| Formula | Symmetry | Theory | Remark | Result |
|---|---|---|---|---|
| tetragonal CsLiZnSe2 | #119 | r2SCAN meta-GGA | without LO-TO splitting | top zone-centre optical mode 369 cm⁻¹ |
| tetragonal Ti2SiGeO8 | #119 | HISS | - | volume 9.8 Å³ per atom |